formula; symmetry; system; functional; remark; ideal strength in uniaxial strain (first peak of the true stress) [GPa]; engineering tensile strain at the peak stress [%]
ruthenium (Ru); P63/mmc; uniaxial strain ε_zz, z ⊥ (0001), ε_xx = ε_yy = ε_xy = 0; RPBE; "not checked against measurements; in r2SCAN an instability sets in before the peak"; 50.1; 18